compound & space group & functional & remark & density of states within about 0.2 eV of the Fermi energy [states/eV per atom] \\
\hline
AuCu$_4$In & No. 156 & OFR2 & doubtful & 0.278 \\
Ca$_2$Au$_3$Si & No. 25 & rMS-RPBEl & - & 0.385 \\